First-principles data

Formula & System & Functional & Remark & Binding energy versus interstitial F 5.0 Å into amorphous InGaZnO4, positive if bound, p-type limit with EF at the a-InGaZnO4 VBM [eV] & Binding energy (positive if bound) relative to interstitial F 5.0 Å into the amorphous InGaZnO4, Fermi level at mid-gap of amorphous InGaZnO4 [eV] \\
\hline
Al_Ga + F near the interface of amorphous HfO2 on amorphous InGaZnO4 & 1.0 Å into the amorphous InGaZnO4 from interface 1 & DFT-HSE06 & one site in one model; the passivant doesn't stay bonded at the defect; includes a wider rearrangement of the stack; not checked against measurements & 3.75 & 1.13 \\